According to HSE06 on r²SCAN geometries, an O atom (bonded to 1 Ga and 2 Zn; 3.56 Å from the defect) at an O vacancy (charge +2; the missing O was bonded to 2 In and 1 Zn; nearest metals In at 2.0 Å, In at 2.1 Å, Zn at 2.8 Å, Zn at 3.5 Å and Ga at 3.6 Å) in glassy InGaZnO4 (remark: such values missed their lab check; a learned potential made the glass; includes a lasting rearrangement of the glass) has a ¹⁷O quadrupole coupling constant (C_Q) of -3.80 MHz.